Calculated properties

At the HSE06 hybrid DFT level, triclinic MgFeV(P2O7)2 (space group P1, No. 1) shows a sizes of the largest moments within atomic spheres (Fe) of 4.05 μB and a sizes of the largest moments within atomic spheres (V) of 1.51 μB.

At the r2SCAN meta-GGA level, orthorhombic Ca2AsN3 (space group Cmce, No. 64) shows an electron mass (along b) of 0.56 m_e, an electron mass (along c) of 0.92 m_e and an electron mass (along a) of 1.1 m_e.

At the r2SCAN meta-GGA level, MgRh2Sn2 (space group P4/mbm) shows a mean Bader charge (Mg) of 1.56 e, a mean Bader charge (Rh) of -1.10 e and a mean Bader charge (Sn) of 0.32 e.

At the r²SCAN + SOC level, monoclinic CuAsO4 (space group C2/c, No. 15) shows a valence spin splitting of 0.00 meV, a valence spin splitting coefficient α of 0.00 eV Å, a conduction spin splitting of 0.00 meV and a conduction spin splitting coefficient α of 0.00 eV Å.